Calculated properties

WAs2 in #12 (biaxial ε_∥ = +2.4%, (010) plane) was studied in PBEsol (remark: without LO-TO splitting), where its highest phonon wavenumber at q = 0 (without LO–TO splitting) equals 268 cm-1. Si4GeSn3 in #3 (under uniaxial strain of +1.2% in the [001] direction) was studied in GFN1-xTB (tight binding) (remark: without LO-TO splitting), where its highest phonon wavenumber at q = 0 (without LO–TO splitting) equals 450 cm-1. SnPbO3 in #148 was studied in r2SCAN (remark: without LO-TO splitting), where its highest phonon wavenumber at q = 0 (without LO–TO splitting) equals 642 cm-1. Cd2Sc in #191 (in the unit cell of ScZn2) was studied in r2SCAN (remark: without LO-TO splitting), where its highest phonon wavenumber at q = 0 (without LO–TO splitting) equals 286 cm-1. Within PET-MAD-S 1.6 (machine-learned potential), AlGa5P3N3 in #156 (remark: without LO-TO splitting) is found to have a highest phonon wavenumber at q = 0 (without LO–TO splitting) of 657 cm-1. HgPb2MgTe4 in #10 was studied in PBEsol (remark: without LO-TO splitting), where its highest phonon wavenumber at q = 0 (without LO–TO splitting) equals 180 cm-1. GaInCuNaTe4 in #82 was studied in PBEsol (remark: without LO-TO splitting), where its highest phonon wavenumber at q = 0 (without LO–TO splitting) equals 201 cm-1. NiPt7 in #225 ((001) biaxial strain, ε_∥ = +2%, ε_⊥ = 0) was studied in MACE-MPA-0 (machine-learned potential) (remark: without LO-TO splitting), where its highest phonon wavenumber at q = 0 (without LO–TO splitting) equals 178 cm-1. TaGe in I41md (on the lattice of TaP) was studied in HISS (remark: without LO-TO splitting), where its highest phonon wavenumber at q = 0 (without LO–TO splitting) equals 328 cm-1. Within HSE06, Mg3Mn3Se4Te2 in P3m1 (+3% biaxial strain in the (0001) plane) (remark: not the ground state; without LO-TO splitting) is found to have a highest phonon wavenumber at q = 0 (without LO–TO splitting) of 300 cm-1. Within PBEsol, AuPtW in #107 (remark: without LO-TO splitting) is found to have a highest phonon wavenumber at q = 0 (without LO–TO splitting) of 183 cm-1. CoTe5 in #10 (external pressure of 3 GPa) was studied in PBEsol (remark: without LO-TO splitting), where its highest phonon wavenumber at q = 0 (without LO–TO splitting) equals 248 cm-1.